With r2SCAN, we obtain for ErScO2Se in P21/m a volume of 16.8 Å³/atom.
With r2SCAN, we obtain for MgFeP in Pnma a volume of 14.3 Å³/atom.